Ge(100)-2×1 with the dangling bond of every dimer atom saturated by one H, etch step (*Ge)2(*GeH)Ge• + NF3(g) → (*Ge)2(*GeH)GeF + NF2(g) (the dangling bond taking F from NF3), 1.28 nm² cell
functional: transition-state theory on r2SCAN+rVV10
remark: this method missed its lab check on barriers; semilocal DFT tends to lower or remove radicals' barriers
log base 10 of the number of barrier crossings per second per open site from the gas at 25 °C and 1 Torr: 2.3
log base 10 of the number of barrier crossings per second per open site from the gas at 250 °C and 1 Torr: 2.7
log base 10 of the number of barrier crossings per second per open site from the gas at 600 °C and 1 Torr: 3.1
decadic logarithm of the barrier-crossing rate constant in s⁻¹ from the adsorbed state at 25 °C: 10.2
decadic logarithm of the barrier-crossing rate constant in s⁻¹ from the adsorbed state at 250 °C: 11.3

amorphous SiO2 with a surface OH density of 4.1 nm⁻², reaction O-H* + Si2Cl6 → O-SiCl3* + SiHCl3 (first ligand exchange; SiCl3 = trichlorosilyl), 1.45 nm² cell
functional: transition-state theory on HSE06-D3(BJ)//r2SCAN+rVV10 with a CCSD(T) cluster correction
remark: r2SCAN+rVV10 missed its lab check on barriers; a lower path may exist; one patch of a glass that a learned potential made
decadic logarithm of the rate of passage over the barrier (s⁻¹ per empty site) starting from gas at 1 Torr and 100 °C: -12.8
decadic logarithm of the rate of passage over the barrier (s⁻¹ per empty site) starting from gas at 1 Torr and 200 °C: -10.2
decadic logarithm of the rate of passage over the barrier (s⁻¹ per empty site) starting from gas at 1 Torr and 300 °C: -8.5
decadic logarithm of the rate of passage over the barrier (s⁻¹ per empty site) starting from gas at 1 Torr and 400 °C: -7.2
decadic logarithm of the unimolecular rate constant (s⁻¹) for reaction of the adsorbed complex at 100 °C: -11.7
decadic logarithm of the unimolecular rate constant (s⁻¹) for reaction of the adsorbed complex at 200 °C: -6.8

adsorbate-free Si(111) 2×2 reconstruction with adatoms and rest atoms, etch step CH3Cl(g) → CH3 (on 1 Si) + Cl (on 1 Si) (CH3Cl breaking its C-Cl bond), 1.54 nm² cell
functional: transition-state theory on RPBE//r2SCAN+rVV10
remark: not checked against measurements
log10 of the rate in s⁻¹ at which a free site reacts over the barrier with the gas at 1 Torr, 25 °C: -7.8
log10 of the rate in s⁻¹ at which a free site reacts over the barrier with the gas at 1 Torr, 250 °C: -3.6
log10 of the rate in s⁻¹ at which a free site reacts over the barrier with the gas at 1 Torr, 600 °C: -1.2

β-Si3N4(0001) with NH2 at 6.0 × 10¹⁴ cm⁻² and NH at 6.0 × 10¹⁴ cm⁻², reaction N-Si(NCO)3* + NH3 → N-Si(NCO)2(NH2)* + HNCO (co-reactant's ligand exchange; following N-H* + Si(NCO)4 → N-Si(NCO)3* + HNCO; the grafted Si is bonded to one NH of the surface), 1.50 nm² cell
functional: transition-state theory on RPBE//r2SCAN+rVV10
remark: r2SCAN+rVV10 missed its lab check on barriers; a higher saddle may lie on the way
decadic logarithm of the rate of passage over the barrier (s⁻¹ per empty site) starting from gas at 1 Torr and 100 °C: -10.3
decadic logarithm of the rate of passage over the barrier (s⁻¹ per empty site) starting from gas at 1 Torr and 200 °C: -7.9
decadic logarithm of the rate of passage over the barrier (s⁻¹ per empty site) starting from gas at 1 Torr and 300 °C: -6.4
decadic logarithm of the rate of passage over the barrier (s⁻¹ per empty site) starting from gas at 1 Torr and 400 °C: -5.3

Si0.5Ge0.5(100)-(2×1), with one Cl on each dimer atom, etch step H(g) → H (on the site's neighbour Ge), with the surface's Si-Ge parted (the first reaction of H• near the Si-Ge back bond of (*Ge)2SiCl2; once the site has reacted with 1 Cl2), near the site: one Ge that starts bonded to Si at 2.37, Si at 2.39, Si at 2.42 and Ge at 2.47 Å, 1.22 nm² cell
functional: transition-state theory on rev-vdW-DF2//r2SCAN+rVV10
remark: r2SCAN+rVV10 missed its lab check on barriers; another bond may react more easily; includes the strain of a crowded layer; one random arrangement of the alloy; semilocal DFT tends to lower or remove radicals' barriers; the saddle may be that of another motion
log base 10 of the number of barrier crossings per second per open site from the gas at 25 °C and 1 Torr: 5.3
log base 10 of the number of barrier crossings per second per open site from the gas at 250 °C and 1 Torr: 5.3
log base 10 of the number of barrier crossings per second per open site from the gas at 600 °C and 1 Torr: 5.3

clean GaAs(001)-c(4×4)β, reaction H2Se(g) → SeH* + H* (dissociative adsorption) at the two atoms of one dimer (bare As and bare As), the dimer is the middle one of its block, 1.28 nm² cell
functional: transition-state theory on HSE06-D3(BJ)//r2SCAN+rVV10
remark: r2SCAN+rVV10 missed its lab check on barriers
decadic logarithm of the rate per available site in 1/s, from the gas phase over the barrier, at 1 Torr and 400 °C: -3.6
decadic logarithm of the rate per available site in 1/s, from the gas phase over the barrier, at 1 Torr and 550 °C: -2.4
decadic logarithm of the rate per available site in 1/s, from the gas phase over the barrier, at 1 Torr and 700 °C: -1.5
log k (base 10, s⁻¹) referenced to the adsorbed state, T = 400 °C: 3.5
log k (base 10, s⁻¹) referenced to the adsorbed state, T = 550 °C: 5.0
log k (base 10, s⁻¹) referenced to the adsorbed state, T = 700 °C: 6.0